DFT results

m-HfO2, Ti-Zr pair (Ti_Hf–Zr_Hf), charge -1, spin 1/2, about C1 symmetry, nucleus: Hf with 7 O at 2.07 to 2.26 Å, 3.41 Å from the atom with the most spin by DD-PBE0 on HSE06 geometries (remark: hardly checked against measurements for such a metal; the isotropic part lacks core polarization) => isotropic hyperfine coupling constant of ¹⁷⁷Hf 5.17 MHz, ¹⁷⁷Hf anisotropic hyperfine parameter b (A∥ = a + 2b) -0.14 MHz